rhombohedral Ga₂CdPdLi₄ (R3m) by GGA-PBE -> density 5.141 g/cm³, mean distance to the nearest neighbour 2.632 Å, lattice constant a 4.431 Å, lattice constant c 22.00 Å, mean distance from the Ga site to its 14 nearest neighbours 2.909 Å